First-principles data

Q: What does optPBE-vdW give for the MgCu2SiSe3Te(010) surface (Cm, #8) (16.3 Å film)?
A: The ionization potential is 5.56 eV.

Q: What does PET-OMAD-S (machine-learned potential) give for WIr2Ga (P4/mmm, #123)?
A: The bulk modulus is 266 GPa.

Task: estimate the r²SCAN+D3(BJ) result for the Sc2SnN(11-20) surface (R-3m, #166) (4.9 Å film).
Answer: workfunction 2.97 eV

Task: estimate the r2SCAN result for Ca2Pt3AuGe4 (P-4m2, #115).
Answer: a-axis lattice constant 4.369 Å and lattice parameter c 10.06 Å

Q: What does HSE06 give for an Al substitutional on Cu in RaCuB2O5 (C2, #5) (20% Al) (remark: doubtful: the k-mesh, or the interpolation on it, may be too coarse)?
A: The computed gap between the highest occupied and lowest unoccupied levels is 0.099 eV.

Task: estimate the PBEsol result for the Heusler ZrNi2Ga(110) surface (4.3 Å film).
Answer: workfunction 3.85 eV

Task: estimate the PBEsol+D3 result for a two-dimensional structure of BiSbSeTe2 (R-3m, #166) (3 layers).
Answer: direction-averaged hole mass mh (harmonic mean) 0.388 m₀

Q: What does PET-MAD-S 1.6 (machine-learned potential) give for Ti8CdCu3 (C2/m, #12)?
A: The enthalpy of formation is -0.07 eV atom⁻¹.

Task: estimate the r2SCAN result for the Ba2Se3(110) surface (I41md, #109) (6.4 Å film).
Answer: surface formation energy 0.47 J/m^2

Task: estimate the PBEsol result for a Sc substitutional on Ca (8-fold site) in Ca4NiO6 (R-3c, #167) (6.25% Sc).
Answer: total spin moment ms of the cell 1 Bohr magnetons and highest spin magnetic moment among all atomic sites 0.323 Bohr magnetons

Task: estimate the r2SCAN result for the (100) surface of TiNbGe (I4/mmm) (11.2 Å film).
Answer: surface formation energy 2.24 J/m^2

Task: estimate the r²SCAN+rVV10 result for the HfFeGe(001) surface (P4/nmm, #129) (18.7 Å film).
Answer: surface formation energy 1.36 J/m^2

Task: estimate the r²SCAN+D4 result for the K2HSBr(010) surface (P21/m, #11) (9.6 Å film).
Answer: surface formation energy 0.28 J/m^2

Task: estimate the TASK result for the BaCaCdAs2(110) surface (Cmc21, #36) (8.6 Å film).
Answer: ionization potential 2.81 eV

Q: What does r²SCAN+SOC give for a Ga substitutional on Sn in YRh2Sn (I4/mmm, #139) (1 in 8)?
A: The substitution energy E_sub is 0.04 eV.

Task: estimate the PBEsol result for In substituting for Ni in NiWO4 (P2/c) (1 in 4) (remark: not the ground state).
Answer: total spin moment ms of the cell 5 Bohr magnetons and highest spin magnetic moment among all atomic sites 1.405 Bohr magnetons

Task: estimate the r2SCAN result for GeSi8C (R3m, #160).
Answer: electronic density of states near the Fermi level (within about 0.2 eV) 0.056 states/eV per atom

Task: estimate the r2SCAN result for In substituting for Mg in antiperovskite MgCo3C (Pm-3m) (12.5% In).
Answer: a-axis lattice constant 3.779 Å, average distance from the dopant site to its 12 nearest neighbors 2.678 Å and relative change in volume per atom 1.633 %

Q: What does PBEsol give for Bi2SSe2 (Pnma, #62)?
A: The volume per atom is 26.1 Å^3/atom.

Task: estimate the r²SCAN+D3(BJ) result for a K substitutional on Sr in SrO2 (Cmcm, #63) (1 in 12).
Answer: computed width of the largest electronic gap close to EF 2.931 eV and computed gap between the highest occupied and lowest unoccupied levels 0.000 eV

Q: What does r2SCAN give for Co7Pt3 (C2/m, #12)?
A: The longitudinal acoustic velocity (polycrystalline average) is 5.036 km s⁻¹, the vt (polycrystal) is 2.671 km s⁻¹ and the elastic-constant Debye temperature TD is 383.6 K.

Task: estimate the r2SCAN result for a N substitutional on S (next to 4 Sc and 2 Sn) in Sc2SnS4 (P4/mmm, #123) (6.25% N).
Answer: electronic density of states near the Fermi level (within about 0.4 eV) 0.263 states/eV per atom

Task: estimate the HSE06+D3(BJ) result for ScSiSe3 (R-3, #148).
Answer: conduction-band effective mass 0.74 m₀

Q: What does r2SCAN give for Ca2HfZrSb4 (P2/m, #10)?
A: The a-axis lattice constant is 7.310 Å, the b lattice parameter is 4.216 Å and the lattice parameter c is 7.698 Å.